r²SCAN gives the monoclinic Zr2Ta3Ge4 (100) surface (P2_1/c, #14) (t_film = 13.0 Å) a mean distance to the nearest neighbour of 2.626 Å, a distance between the film's outermost nuclei of 12.04 Å and a shortest distance between two atoms of 2.536 Å. r2SCAN+D3(BJ) gives a sheet of monoclinic WMo4S4Se6 (Cm, #8) (2L) a mean distance to the nearest neighbour of 2.449 Å, a height between the outermost atoms of 9.915 Å and a mean spacing of the layers of 6.441 Å. r2SCAN+D3(BJ) predicts that a sheet of CuBi (Pmma) (2 layers) has a mean distance to the nearest neighbour of 2.636 Å, a height between the outermost atoms of 12.95 Å and a mean spacing of the layers of 7.986 Å. HSE predicts that the orthorhombic ordered Rb0.5Li0.5Cl (100) surface (Cmcm, #63) (t_film = 4.1 Å) has a mean distance to the nearest neighbour of 2.470 Å, a distance between the film's outermost nuclei of 5.235 Å and a shortest distance between two atoms of 2.230 Å.